{"compound": "the aqueous cleavage of the Ge-O bond of Ge(OH)3-OSiH3 (a cluster model of SiGe's oxide) by HF", "system": "no further explicit waters, etchant at 1 mol/L, associative path", "method": "ωB97M-V/SMD//B3LYP-D4", "remark": "this method missed its lab check; the change with temperature is unreliable", "Gibbs energy of activation at 80 °C taken as the largest increase from the reactants or any preceding minimum [kJ mol⁻¹]": 83.2, "log10 of the Eyring rate constant per bond (s⁻¹) at 80 °C and 1 M etchant": 0.6}
{"compound": "F⁻-induced Si-O bond rupture with NH4⁺ present in the Si(OSiH3)(OH)2-OH cluster model of SiO2 in aqueous media", "system": "associative route in 1 M pre-associated etchant with 3 extra explicit solvent waters", "method": "ωB97M-V/SMD//B3LYP-D4", "remark": "this method missed its lab check; the change with temperature is unreliable", "Gibbs energy of activation at 80 °C taken as the largest increase from the reactants or any preceding minimum [kJ mol⁻¹]": 63.6, "log10 k (Eyring, per bond, k in s⁻¹, 80 °C, 1 M preassociated etchant)": 3.5}
{"compound": "reaction Ge(OH)2F-GeH3 + OH⁻ (Ge-Ge cleavage, aqueous, Ge cluster model)", "system": "associative attack at 1 molar etchant, with 3 more water molecules included explicitly", "method": "ωB97M-V/SMD//B3LYP-D4", "remark": "this method missed its lab check; the change with temperature is unreliable; ωB97M-V's barriers for Ge and SiGe are far above those from measured etch rates", "Gibbs energy of activation at 80 °C taken as the largest increase from the reactants or any preceding minimum [kJ mol⁻¹]": 90.0, "log10 of the Eyring rate constant per bond (s⁻¹) at 80 °C and 1 M etchant": -0.5}
{"compound": "aqueous oxidation of the Si-As bond of SiF3-AsH2 (a cluster model of arsenic-doped silicon) by peracetic acid", "system": "stepwise oxidation mechanism, 3 additional explicit waters, etchant concentration 1 mol/L", "method": "ωB97M-V/SMD//B3LYP-D4", "remark": "this method missed its lab check; the change with temperature is unreliable", "Gibbs energy of activation at 80 °C taken as the largest increase from the reactants or any preceding minimum [kJ mol⁻¹]": 79.2, "log10 of the Eyring rate constant per bond (s⁻¹) at 80 °C and 1 M etchant": 1.2}
{"compound": "aqueous cleavage of the Si-Si bond of SiH2(NH2)-SiH3 (a cluster model of silicon-rich nitride) by water", "system": "neat H₂O, associative path, 3 added explicit H₂O", "method": "ωB97M-V/SMD//B3LYP-D4", "remark": "this method missed its lab check; the change with temperature is unreliable", "Gibbs energy of activation at 80 °C taken as the largest increase from the reactants or any preceding minimum [kJ mol⁻¹]": 80.6, "log10 of the pseudo-first-order Eyring rate constant per bond in s⁻¹ at 80 °C in pure water": 0.9, "Gibbs energy of activation at 160 °C taken as the largest increase from the reactants or any preceding minimum [kJ mol⁻¹]": 93.8, "log10 of the pseudo-first-order Eyring rate constant per bond in s⁻¹ at 160 °C in pure water": 1.6}
{"compound": "the aqueous cleavage of the Si-O bond of Si(CH3)3-OH (a cluster model of a low-k organosilicate) by OH⁻", "system": "3 further explicit waters, etchant at 1 mol/L, associative path", "method": "ωB97M-V/SMD//B3LYP-D4", "remark": "this method missed its lab check; the change with temperature is unreliable", "Gibbs energy of activation at 80 °C taken as the largest increase from the reactants or any preceding minimum [kJ mol⁻¹]": 86.2, "log10 of the Eyring rate constant per bond (s⁻¹) at 80 °C and 1 M etchant": 0.1}
{"compound": "reaction of Si(OSiH3)(OH)2–OSiH3 (model compound for SiO2) with H3PO4 and the H3O⁺ ion that cleaves the Si–O linkage in water", "system": "associative route in 1 M pre-associated etchant with 3 extra explicit solvent waters", "method": "ωB97M-V/SMD//B3LYP-D4", "remark": "this method missed its lab check; the change with temperature is unreliable", "Gibbs energy of activation at 80 °C taken as the largest increase from the reactants or any preceding minimum [kJ mol⁻¹]": 87.1, "log10 k (Eyring, per bond, k in s⁻¹, 80 °C, 1 M preassociated etchant)": 0.0, "Gibbs energy of activation at 160 °C taken as the largest increase from the reactants or any preceding minimum [kJ mol⁻¹]": 107.2, "log10 k (Eyring, per bond, k in s⁻¹, 160 °C, 1 M preassociated etchant)": 0.0}
{"compound": "reaction Si(SiH3)F2-SiH3 + H2O (Si-Si cleavage, aqueous, Si cluster model)", "system": "neat H₂O, associative path, 6 added explicit H₂O", "method": "ωB97M-V/SMD//B3LYP-D4", "remark": "this method missed its lab check; the change with temperature is unreliable", "Gibbs energy of activation at 80 °C taken as the largest increase from the reactants or any preceding minimum [kJ mol⁻¹]": 76.2, "log10 of the pseudo-first-order Eyring rate constant per bond in s⁻¹ at 80 °C in pure water": 1.6, "Gibbs energy of activation at 160 °C taken as the largest increase from the reactants or any preceding minimum [kJ mol⁻¹]": 90.9, "log10 of the pseudo-first-order Eyring rate constant per bond in s⁻¹ at 160 °C in pure water": 2.0}
{"compound": "breaking by HF2⁻ in the presence of NH4⁺, in water, of the Si-Si bond of a corner SiH-Si on a ten-atom silicon cage capped with H (a (111)-face cluster model of silicon)", "system": "associative route in 1 M pre-associated etchant with 3 extra explicit solvent waters", "method": "ωB97M-V/SMD//B3LYP-D4", "remark": "this method missed its lab check; the change with temperature is unreliable; rough, as its top isn't a saddle", "Gibbs energy of activation at 80 °C taken as the largest increase from the reactants or any preceding minimum [kJ mol⁻¹]": 124.9, "log10 k (Eyring, per bond, k in s⁻¹, 80 °C, 1 M preassociated etchant)": -5.6}
{"compound": "the aqueous oxidation of the Si-Ge bond of SiH2(GeH3)-GeH3 (a cluster model of SiGe) by HO2⁻", "system": "6 further explicit waters, etchant at 1 mol/L, multistep oxidation", "method": "ωB97M-V/SMD//B3LYP-D4", "remark": "this method missed its lab check; the change with temperature is unreliable; ωB97M-V's barriers for Ge and SiGe are far above those from measured etch rates", "Gibbs energy of activation at 80 °C taken as the largest increase from the reactants or any preceding minimum [kJ mol⁻¹]": 65.9, "log10 of the Eyring rate constant per bond (s⁻¹) at 80 °C and 1 M etchant": 3.1}
{"compound": "aqueous OH⁻ attack on the Si-H bond in Si(CH3)3-H as a cluster model of hydrogen-rich SiC or SiCO", "system": "associative attack at 1 molar etchant, with 3 more water molecules included explicitly", "method": "ωB97M-V/SMD//B3LYP-D4", "remark": "this method missed its lab check; the change with temperature is unreliable", "Gibbs energy of activation at 80 °C taken as the largest increase from the reactants or any preceding minimum [kJ mol⁻¹]": 89.3, "log10 of the Eyring rate constant per bond (s⁻¹) at 80 °C and 1 M etchant": -0.3}
{"compound": "the aqueous cleavage of the Si-O bond of SiF3-OPO(OH)2 (a cluster model of phosphosilicate glass) by H3PO4", "system": "3 further explicit waters, etchant at 1 mol/L, associative path", "method": "ωB97M-V/SMD//B3LYP-D4", "remark": "this method missed its lab check; the change with temperature is unreliable", "largest free energy barrier at 80 °C measured from the reactants or any preceding on- or off-pathway minimum [kJ mol⁻¹]": 46.7, "log10 of the Eyring rate constant per bond (s⁻¹) at 80 °C and 1 M etchant": 6.0, "largest free energy barrier at 160 °C measured from the reactants or any preceding on- or off-pathway minimum [kJ mol⁻¹]": 47.1, "log10 of the Eyring rate constant per bond (s⁻¹) at 160 °C and 1 M etchant": 7.3}
{"compound": "Ta–O bond cleavage in TaO(OH)2-OTaO(OH)2 (a cluster model of Ta2O5) by F⁻ in aqueous solution", "system": "1 M etchant, 3 more waters treated explicitly, bond from the metal to the incoming group forms first", "method": "ωB97M-V/SMD//B3LYP-D4", "remark": "this method missed its lab check; the change with temperature is unreliable; the metal has fewer neighbors than in many solids, so may react far more easily than its film; the metal may hold too few waters; ωB97M-V's barriers on metals are below measured ones; forms with a further bridge, which can be much lower, were left out", "Gibbs energy of activation at 80 °C taken as the largest increase from the reactants or any preceding minimum [kJ mol⁻¹]": 62.4, "log10 of the Eyring rate constant per bond (s⁻¹) at 80 °C and 1 M etchant": 3.6}
{"compound": "breaking of the silicon-silicon bond in Si(SiH3)(OH)2-SiH3 (a molecular model of silicon) by the F⁻ ion in water", "system": "associative attack at 1 molar etchant, with 6 more water molecules included explicitly", "method": "ωB97M-V/SMD//B3LYP-D4", "remark": "this method missed its lab check; the change with temperature is unreliable", "Gibbs energy of activation at 80 °C taken as the largest increase from the reactants or any preceding minimum [kJ mol⁻¹]": 44.9, "log10 of the Eyring rate constant per bond (s⁻¹) at 80 °C and 1 M etchant": 6.2}
{"compound": "wet-etch step in which aqueous OH⁻ cleaves Si(OH)3-F at the Si-F bond", "system": "associative attack at 1 molar etchant, with 2 more water molecules included explicitly", "method": "ωB97M-V/SMD//B3LYP-D4", "remark": "this method missed its lab check; the change with temperature is unreliable", "Gibbs energy of activation at 80 °C taken as the largest increase from the reactants or any preceding minimum [kJ mol⁻¹]": 51.7, "log10 of the Eyring rate constant per bond (s⁻¹) at 80 °C and 1 M etchant": 5.2}
{"compound": "aqueous cleavage of the Ga-O bond of Ga(OH)2(H2O)-OSn(OH)3 (a cluster model of an oxide of In, Ga, Zn or Sn, such as IGZO or ITO) by oxalic acid", "system": "1 M etchant, 3 more waters treated explicitly, bond from the metal to the incoming group forms first", "method": "ωB97M-V/SMD//B3LYP-D4", "remark": "this method missed its lab check; the change with temperature is unreliable; the metal has fewer neighbors than in many solids, so may react far more easily than its film; the metal may hold too few waters; ωB97M-V's barriers on metals are below measured ones; forms with a further bridge, which can be much lower, were left out", "Gibbs energy of activation at 80 °C taken as the largest increase from the reactants or any preceding minimum [kJ mol⁻¹]": 49.7, "log10 of the Eyring rate constant per bond (s⁻¹) at 80 °C and 1 M etchant": 5.5}
{"compound": "reaction of Si(OH)3–NHSi(CH3)3 (model compound for SiCN) with HF and the H3O⁺ ion that cleaves the Si–N linkage in water", "system": "associative route in 1 M pre-associated etchant with 3 extra explicit solvent waters", "method": "ωB97M-V/SMD//B3LYP-D4", "remark": "this method missed its lab check; the change with temperature is unreliable; ωB97M-V's Si-N barriers are far below those from measured etch rates", "Gibbs energy of activation at 80 °C taken as the largest increase from the reactants or any preceding minimum [kJ mol⁻¹]": 30.6, "log10 k (Eyring, per bond, k in s⁻¹, 80 °C, 1 M preassociated etchant)": 8.3}